Simulation summary

## CaHgCl₂ (R3̄m), under +3.38% shear between [0001] and [112̄0]
PBEsol results
calculated band gap: 3.01 eV

## NbVMo (P3m1)
HSE06 results
calculated band gap: 0.00 eV

## TiSn₃S₅Se₃ (P3m1)
optPBE-vdW results
hole mass (harmonic mean over directions): 0.294 m_e

## GaAl₂PAs₂ (I4̄m2)
r2SCAN results
remark: without LO-TO splitting
top optical phonon: 423 cm⁻¹

## ScZr₂ (I4/mmm)
PBEsol results
volume: 22.5 Å³ per atom

## Y₆Pt₃AlGa₂ (C2)
r2SCAN results
density: 7.723 g/cm³
mean distance to the nearest neighbour: 2.843 Å
lattice constant a: 9.581 Å
lattice constant b: 10.94 Å
lattice constant c: 5.826 Å
β of the conventional cell: 115.2 °

## GaAl₂B₂P₅ (R3m)
TPSS results
hole mass (harmonic mean over directions): 0.361 m_e

## TaAg (P4/mmm)
PBEsol results
volume: 16.9 Å³ per atom